Simulation summary

second transition state in the aqueous cleavage of the Ge-Ge bond of GeH2(GeH3)-GeH3 (a cluster model of germanium) by water, 3 further explicit waters, in pure water, direct path with no adduct; at this point: H transfer
functional: ωB97M-V/SMD//B3LYP-D4
intrinsic atomic orbital (IAO) charge on the Ge center: 0.66 e
IAO charge q(Ge) of the leaving atom: -0.19 e

CF3CO adsorbed on Rh(111) precovered with 6.0 O per nm², 1.01 nm² cell
functional: rev-vdW-DF2
shortest interfacial O–Rh bond, adsorbate O to surface Rh: 2.08 angstrom
shortest interfacial C–Rh bond, adsorbate C to surface Rh: 2.12 angstrom
oxygen–carbon bond length in the adsorbate: 1.28 angstrom
d(C–C) in the adsorbate: 1.56 angstrom
longest C-F bond length in the adsorbate: 1.35 angstrom

bare Mo(110) vs. a-SiO₂ (4.1 OH/nm²), initial uptake of Mo(CO)6 after the inhibitor ethanol (100 Pa; a layer with a one-molecule gap in each cell wherever it stays), precursor partial pressure 10 Pa
functional: transition-state theory on r2SCAN+rVV10 (no better than guessing on published processes)
remark: this method missed its lab check on sticking probabilities; first steps on ideal surfaces, not a film's selectivity; one patch of a glass that a learned potential made; the slab has a lower form; this approach missed its lab check on selectivity; uptake on Mo(110) is rough
log10(R_Mo(110)/R_SiO₂) for uptake at 150 °C: 9.9
log10(R_Mo(110)/R_SiO₂) for uptake at 250 °C: 8.8
log10(R_Mo(110)/R_SiO₂) for uptake at 350 °C: 8.1

CH₃CH₂CH₃* → CH₃CH₂CH₂* + H* on Si-terminated TiSi(210) (b < c < a)
functional: rev-vdW-DF2
C-H bond length in the transition state (breaking bond): 1.68 angstrom
ν_imag of the transition state (magnitude, slab frozen): 895 cm-1
net atomic Bader charges summed over the adsorbate in the transition state: -0.54 e
zero-point vibrational energy correction to the forward reaction barrier: -0.16 eV

Cu(111) surface covered with Me-amd ligands, 0.9 nm² cell, Me-amd: N,N'-dimethylacetamidinate
functional: rev-vdW-DF2
remark: not checked against measurements
average formation energy ΔE_form per adsorbed species at 1.1 adsorbates/nm², with gaseous CH₄, NH₃ and H₂ as references: 3.78 eV
average formation energy ΔE_form per adsorbed species at 2.2 adsorbates/nm², with gaseous CH₄, NH₃ and H₂ as references: 3.74 eV
average formation energy ΔE_form per adsorbed species at 3.3 adsorbates/nm², with gaseous CH₄, NH₃ and H₂ as references: 3.91 eV
average formation energy ΔE_form per adsorbed species at 4.4 adsorbates/nm², with gaseous CH₄, NH₃ and H₂ as references: 4.50 eV

ruthenium aluminide (RuAl) (space group Pm3̄m), [11̄0] step on the (110) surface, unreconstructed single-layer step, vicinal (5 5 1̄) surface, terrace width 14.9 Å, most stable edge termination in PBEsol at mid-range chemical potentials, lowest-coordinated atom 7-fold Al, excess of 0.5 Al atoms per period relative to bulk plus terraces
functional: DFT-PBEsol
remark: the same calculation in r2SCAN+rVV10 missed its lab check; not converged with the slab's thickness or the k-mesh
E_step per period (μ halfway between the pure-element limits): 159 meV
step energy per unit length at chemical potentials midway between the pure-element limits: 37.8 meV/Å
step energy per repeat unit under Ru-rich conditions (Δμ_Ru = 0 relative to elemental Ru): 466 meV
step energy per repeat unit under Al-rich conditions (Δμ_Al = 0 relative to elemental Al): -148 meV

aqueous-phase oxidation of GeH(SiH₃)(OH)-SiH₃ (a cluster representing SiGe) at the Ge-Si bond by the HO₂⁻ ion, stepwise oxidation mechanism, 3 additional explicit waters, etchant concentration 1 mol/L
functional: LC-ωPBE-D3(BJ)/SMD//B3LYP-D4
remark: this method missed its lab check; ωB97M-V's barriers for Ge and SiGe are far above those from measured etch rates
Gibbs free energy of activation ΔG‡ at 25 °C for the greatest climb from the reactants or any previously reached minimum: 67.5 kJ/mol
log10 of the per-bond transition state theory rate in s⁻¹ at 25 °C in 1 M etchant: 1.0

amorphous HfO2 on amorphous InGaZnO4, Ga atom (bonded to 5 O at 1.84 to 2.03 Å; 1.0 Å into the amorphous InGaZnO4 from the interface) in a stack
functional: HSE06 ΔSCF
remark: atoms' shifts narrowly missed their lab check; one small model of the interface
Ga 2p CLS vs. mean BE inside a-InGaZnO₄: -0.58 eV

HiPr-amd adsorbed on Si-terminated CoSi2(111), HiPr-amd: N,N'-diisopropylacetamidine
functional: r2SCAN+rVV10//rev-vdW-DF2
remark: the same calculation in rev-vdW-DF2 missed its lab check on binding energies
ΔG_ads (harmonic approximation, 200 °C, 10 Pa): -0.23 eV
ΔG_ads (harmonic approximation, 300 °C, 10 Pa): 0.07 eV
ΔG_ads (harmonic approximation, 400 °C, 10 Pa): 0.37 eV

carbon (C) (space group Fd3̄m), under [110] uniaxial tensile stress
functional: DFT-r2SCAN
remark: past the first instability in r2SCAN
tensile stress (true) at 20% extension: 118.1 GPa
tensile stress (true) at 22.5% extension: 120.5 GPa
tensile stress (true) at 25% extension: 120.6 GPa
tensile stress (true) at 27.5% extension: 119.0 GPa
tensile stress (true) at 30% extension: 115.2 GPa

aqueous cleavage of the B-N bond of B(OH)2-NHB(NH2)2 (a cluster model of boron nitride) by acid hydrolysis with H3O⁺, associative pathway, 3 additional explicit waters, etchant concentration 1 mol/L
functional: ωB97M-V/SMD//B3LYP-D4
remark: this method missed its lab check; the change with temperature is unreliable
Gibbs free energy of activation ΔG‡ at 80 °C for the greatest climb from the reactants or any previously reached minimum: 44.7 kJ/mol
log10 of the per-bond transition state theory rate in s⁻¹ at 80 °C in 1 M etchant: 6.3
Gibbs free energy of activation ΔG‡ at 160 °C for the greatest climb from the reactants or any previously reached minimum: 59.8 kJ/mol
log10 of the per-bond transition state theory rate in s⁻¹ at 160 °C in 1 M etchant: 5.7

transition state in the aqueous cleavage of the Ti-O bond of Ti(OH)3-OTi(OH)3 (a cluster model of TiO2) by water (helped by NH3), 3 further explicit waters, etchant at 1 mol/L, hydrolysis; at this point: Ti-O breaks
functional: ωB97M-V/SMD//B3LYP-D4
Wiberg bond order between the central Ti and the leaving O: 0.08
intrinsic atomic orbital (IAO) charge on the Ti center: 1.50 e
IAO charge q(O) of the leaving atom: -0.84 e

gas-phase reaction e + PtBr₂(CO) → CO⁺ + PtBr₂ + 2e
functional: ωB97M-V//ωB97X-D3(BJ)
remark: not checked against measurements
thermochemical onset at 0 K: 15.75 eV

bare Cu(111) versus amorphous SiO2 with 4.1 OH per nm², initial uptake of HfI4 after the inhibitor pyridine (100 Pa; a full layer wherever it stays), precursor at 10 Pa
functional: transition-state theory on r2SCAN+rVV10 (no better than guessing on published processes)
remark: this method missed its lab check on sticking probabilities; first steps on ideal surfaces, not a film's selectivity; one patch of a glass that a learned potential made; the limits are for a further step that takes 1 s or no time; the reference surface relaxed to a lower form; the slab has a lower form; this approach missed its lab check on selectivity; uptake on Cu(111) is rough
lower bound on log10 of the ratio of uptake rates, Cu(111) to SiO₂, at 150 °C: -19.1
lower bound on log10 of the ratio of uptake rates, Cu(111) to SiO₂, at 250 °C: -18.7
log10(uptake rate on Cu(111) / uptake rate on SiO₂) at 150 °C, upper limit: -9.5
log10(uptake rate on Cu(111) / uptake rate on SiO₂) at 250 °C, upper limit: -8.7

4H hexagonal LaLuO3, stress-free
functional: DFT (LDA)
remark: not checked against measurements; the 4H hexagonal cell is probably only metastable; the 4H hexagonal cell's phonons weren't tested
E_rel (perovskite reference): 667.7 meV per formula unit

V_O–La complex (2 La in place of 2 Hf adjacent to the vacancy) near the HfO₂/In₂O₃ interface (both amorphous), 1.0 Å deep in a-HfO₂, measured from interface 1
functional: DFT-r2SCAN
remark: one site in one model; the same calculation in HSE06 missed its lab check
Fermi level above the amorphous In₂O₃ VBM at which charge states +2 and 0 have equal formation energy: 0.55 eV

4H-silicon carbide (space group P6₃mc), O-C pair (Oᵢ–Cᵢ), 4H phase, q = 0, C lattice site with 4 C–Si distances of 1.88–1.90 Å
functional: DFT-r2SCAN
Bader effective charge of an individual C atom at a distance of 1.0 Å from the defect center: -0.94 e
Bader effective charge of an individual C atom at a distance of 1.1 Å from the defect center: -1.23 e
Bader effective charge of an individual Si atom at a distance of 1.3 Å from the defect center: 2.86 e
Bader effective charge of an individual Si atom at a distance of 2.3 Å from the defect center: 2.75 e
q_Bader(C) for one atom 2.6 Å from the defect center (lower of 2 distinct values at this distance): -2.79 e
Bader charge of one C atom 2.6 Å from the defect center (higher value of the 2 types at that distance): -2.06 e

gaseous MoCp(OH), name: (cyclopentadienyl)(hydroxo)molybdenum
functional: ωB97M-V without VV10//ωB97X-D3(BJ)
remark: not checked against measurements
isotropic static electronic polarizability: 14.1 Å3

H₂S adsorbed on the clean NiAl(110) surface, non-dissociative adsorption, θ = 1.08 nm⁻²
functional: vdW-DF2
remark: the same calculation in r2SCAN+rVV10 missed its lab check
adsorption energy E_ads (negative = exothermic): -0.19 eV

gaseous ZnH(OMe), name: hydrido(methoxo)zinc
functional: B2GP-PLYP-D3(BJ)//ωB97X-D3(BJ)
remark: not checked against measurements; the ion is at best metastable
adiabatic electron affinity: -0.14 eV
vertical detachment energy of the anion: 0.75 eV

amorphous SiO₂ bearing 4.1 silicon-bound CH₃ groups per square nanometer, S atom (in a molecule with no bond to the surface; bonded to H and C) of intact adsorbed PhSH, surface coverage 0.69 nm⁻²
functional: HSE06 ΔSCF on r2SCAN+rVV10 geometries
remark: its lab check passed, but had no case like this; one small patch, and a learned potential made the glass
E_B(S 2p3/2) (adsorbate-free surface E_vac = 0, calibrated to one experimental line): 168.33 eV

amorphous indium-zinc oxide (1:1 In:Zn), In atom (bonded to 6 O at 2.06 to 2.34 Å), quenched structure 3, no defects
functional: DFT-r2SCAN
remark: such values missed their lab check, which had only other elements; a learned potential made the glass
¹¹⁵In NQCC (C_Q): -268 MHz
η_Q: 0.38

TaP (space group I41md), free-standing 0.49 nm diameter [100] nanowire, 4 atoms per repeat, as Ta2P2, in a competing spin state with moments of up to 0.08 μB that sum to 0.04 μB
functional: DFT-r2SCAN
energy per 4-atom cell relative to the nonmagnetic state: 0.00 eV

the gas-phase dissociation POCl3⁺ → POCl2 + Cl⁺
functional: ωB97M-V//ωB97X-D3(BJ)
remark: not checked against measurements
dissociation energy at 0 K: 5.70 eV